First-principles data

## the gas-phase ligand exchange YCl3 + Al(CH3)3 → Y(CH3)Cl2 + Al(CH3)2Cl
ωB97X-D3(BJ) results
molar reaction entropy ΔrS at T = 298 K and p = 1 bar: 29.7 J/(mol K)
zero-point vibrational energy contribution to the heat of reaction: -3.4 kJ mol⁻¹

## the gas-phase ligand exchange MoBr4 + AlH(CH3)2 → MoHBr3 + Al(CH3)2Br
ωB97X-D3(BJ) results
molar reaction entropy ΔrS at T = 298 K and p = 1 bar: 18.6 J/(mol K)
zero-point vibrational energy contribution to the heat of reaction: 2.6 kJ mol⁻¹

## gas-phase silylation reaction CuCl + SiHCl3 → Cu(SiCl3) + HCl
ωB97X-D3(BJ) results
molar reaction entropy ΔrS at T = 298 K and p = 1 bar: -4.0 J/(mol K)
zero-point vibrational energy contribution to the heat of reaction: -6.1 kJ mol⁻¹

## MoOF4 + SiCl3 → MoOF3 + SiCl3F (abstraction, gas phase)
ωB97X-D3(BJ) results
molar reaction entropy ΔrS at T = 298 K and p = 1 bar: 25.1 J/(mol K)
zero-point vibrational energy contribution to the heat of reaction: -1.0 kJ mol⁻¹

## exchange reaction SiHCl3(g) + AlCl3(g) → SiCl4(g) + AlHCl2(g)
ωB97X-D3(BJ) results
molar reaction entropy ΔrS at T = 298 K and p = 1 bar: -7.5 J/(mol K)
zero-point vibrational energy contribution to the heat of reaction: -4.6 kJ mol⁻¹

## gas-phase reaction MoO2Br2 + Si(OH)(NH2)3 → MoO(OSi(NH2)3)(OH)Br2, second reactant: a molecular model of a silanol on nitride; surface modeled: silicon nitride
ωB97X-D3(BJ) results
remark: the new group bends back onto the metal, which a surface may not allow
molar reaction entropy ΔrS at T = 298 K and p = 1 bar: -197.0 J/(mol K)
zero-point vibrational energy contribution to the heat of reaction: 6.6 kJ mol⁻¹

## the gas-phase ligand exchange Nb((CH3)3CN)(N(CH3)2)3 + Al(CH3)3 → Nb((CH3)3CN)(N(CH3)2)2(CH3) + Al(N(CH3)2)(CH3)2
ωB97X-D3(BJ) results
molar reaction entropy ΔrS at T = 298 K and p = 1 bar: 10.8 J/(mol K)
zero-point vibrational energy contribution to the heat of reaction: 2.2 kJ mol⁻¹

## exchange reaction SiHCl3(g) + Zn(C2H5)2(g) → SiCl3CH2CH3(g) + ZnH(C2H5)(g)
ωB97X-D3(BJ) results
molar reaction entropy ΔrS at T = 298 K and p = 1 bar: -6.7 J/(mol K)
zero-point vibrational energy contribution to the heat of reaction: -2.1 kJ mol⁻¹

## exchange reaction ReCl5(g) + AlH3(g) → ReHCl4(g) + AlH2Cl(g)
ωB97X-D3(BJ) results
molar reaction entropy ΔrS at T = 298 K and p = 1 bar: 32.3 J/(mol K)
zero-point vibrational energy contribution to the heat of reaction: 6.4 kJ mol⁻¹

## protolytic elimination of CH3CHCH2 from Rh(CH2CHCH2)3 + N2H4 to form Rh(CH2CHCH2)2(NH2NH) in the gas phase
ωB97X-D3(BJ) results
molar reaction entropy ΔrS at T = 298 K and p = 1 bar: 13.7 J/(mol K)
zero-point vibrational energy contribution to the heat of reaction: -2.7 kJ mol⁻¹

## the gas-phase ligand exchange Nb(CH3)3Cl2 + BH3 → NbH(CH3)3Cl + BH2Cl
ωB97X-D3(BJ) results
molar reaction entropy ΔrS at T = 298 K and p = 1 bar: 21.0 J/(mol K)
zero-point vibrational energy contribution to the heat of reaction: 1.9 kJ mol⁻¹

## the gas-phase silylation TaBr5 + Si2H6 → Ta(SiH3)Br4 + SiH3Br
ωB97X-D3(BJ) results
molar reaction entropy ΔrS at T = 298 K and p = 1 bar: 11.8 J/(mol K)
zero-point vibrational energy contribution to the heat of reaction: 2.9 kJ mol⁻¹

## vapor-phase SiH2 insertion into a bond of ScBr3 producing Sc(SiH2Br)Br2
ωB97X-D3(BJ) results
remark: the bond is only partly broken in the product
molar reaction entropy ΔrS at T = 298 K and p = 1 bar: -148.2 J/(mol K)
zero-point vibrational energy contribution to the heat of reaction: 14.2 kJ mol⁻¹

## the gas-phase oxidative addition CuCp + H2 → CuH2Cp
ωB97X-D3(BJ) results
remark: a species has a lower, rearranged form; a species is a high-lying triplet, not what would really form
molar reaction entropy ΔrS at T = 298 K and p = 1 bar: -67.2 J/(mol K)
zero-point vibrational energy contribution to the heat of reaction: -1.5 kJ mol⁻¹

## exchange reaction WCl6(g) + AlI3(g) → WCl5I(g) + AlClI2(g)
ωB97X-D3(BJ) results
molar reaction entropy ΔrS at T = 298 K and p = 1 bar: 26.7 J/(mol K)
zero-point vibrational energy contribution to the heat of reaction: -0.6 kJ mol⁻¹

## vapor-phase SiCl2 insertion into a bond of NbI5 producing Nb(SiCl2I)I4
ωB97X-D3(BJ) results
remark: the bond is only partly broken in the product
molar reaction entropy ΔrS at T = 298 K and p = 1 bar: -185.6 J/(mol K)
zero-point vibrational energy contribution to the heat of reaction: 6.4 kJ mol⁻¹

## gas-phase reaction Al(CH3CH(CH3)O)(CH3)2 + cyclo[CH2SiH2CH2SiH2] → Al(CH2SiH2CH2SiH2CH3)(CH3CH(CH3)O)(CH3), second reactant: a molecular model of a carbosilane ring of two Si; surface modeled: a low-k organosilicate
ωB97X-D3(BJ) results
remark: the new group bends back onto the metal, which a surface may not allow
molar reaction entropy ΔrS at T = 298 K and p = 1 bar: -195.0 J/(mol K)
zero-point vibrational energy contribution to the heat of reaction: 10.3 kJ mol⁻¹

## gas-phase protolysis IrCp(CO)2 + N2H4 → Ir(NH2NH)(CO)2 + CpH
ωB97X-D3(BJ) results
molar reaction entropy ΔrS at T = 298 K and p = 1 bar: 9.8 J/(mol K)
zero-point vibrational energy contribution to the heat of reaction: -1.9 kJ mol⁻¹

## protolytic elimination of H2 from SiH2I2 + HCl to form SiHClI2 in the gas phase
ωB97X-D3(BJ) results
molar reaction entropy ΔrS at T = 298 K and p = 1 bar: -19.9 J/(mol K)
zero-point vibrational energy contribution to the heat of reaction: -8.3 kJ mol⁻¹

## exchange reaction RuF5(g) + SiH2Cl2(g) → RuClF4(g) + SiH2ClF(g)
ωB97X-D3(BJ) results
molar reaction entropy ΔrS at T = 298 K and p = 1 bar: 2.3 J/(mol K)
zero-point vibrational energy contribution to the heat of reaction: 0.7 kJ mol⁻¹

## vapor-phase SiCl2 insertion into a bond of MoOCl3 producing MoO(SiCl3)Cl2
ωB97X-D3(BJ) results
molar reaction entropy ΔrS at T = 298 K and p = 1 bar: -182.6 J/(mol K)
zero-point vibrational energy contribution to the heat of reaction: 6.6 kJ mol⁻¹

## exchange reaction SiCl(CH3)3(g) + SiH2Cl2(g) → SiCl2(CH3)2(g) + SiH2ClCH3(g)
ωB97X-D3(BJ) results
molar reaction entropy ΔrS at T = 298 K and p = 1 bar: 7.9 J/(mol K)
zero-point vibrational energy contribution to the heat of reaction: -0.1 kJ mol⁻¹

## gas-phase oxidative-addition pathway from IrCl(CO)3 + H2O to IrH(OH)Cl(CO)3
ωB97X-D3(BJ) results
molar reaction entropy ΔrS at T = 298 K and p = 1 bar: -152.5 J/(mol K)
zero-point vibrational energy contribution to the heat of reaction: 5.5 kJ mol⁻¹

## gas-phase silylation reaction ZrCl4 + Si2H6 → Zr(SiH3)Cl3 + SiH3Cl
ωB97X-D3(BJ) results
molar reaction entropy ΔrS at T = 298 K and p = 1 bar: 19.4 J/(mol K)
zero-point vibrational energy contribution to the heat of reaction: -0.1 kJ mol⁻¹